DFT results

Compound, Space group, Method, Calculated band gap with spin-orbit coupling [eV]
CuSbTe, P213, r²SCAN, 0.00